C (Fd-3m, no. 227), substitutional Tc atom (Tc_{C}), charge 0, spin 1/2, about D2d symmetry, nucleus: C with 4 C at 1.50 to 1.56 Å, 2.59 Å from the atom with the most spin, mean of 8 alike | DD-PBE0 on HSE06 geometries | A_iso(¹³C): 8.65 MHz | ¹³C anisotropic hyperfine parameter b (A∥ = a + 2b): 1.42 MHz | N↑ − N↓ in the atom's Voronoi cell: 0.007 electrons
4H-SiC, Ca at the Si position (Ca_{Si}), 4H polytype, charge +1, spin 3/2, on the quasi-cubic site of Si, about Cs symmetry, nucleus: C with 4 Si at 1.88 to 1.89 Å, 2.86 Å from the atom with the most spin, mean of 2 alike | PBEsol on HSE06 geometries (remark: a state with opposed spins is lower; the ground state is unsure) | A_iso(¹³C): 3.49 MHz | ¹³C anisotropic hyperfine parameter b (A∥ = a + 2b): 2.10 MHz | N↑ − N↓ in the atom's Voronoi cell: 0.058 electrons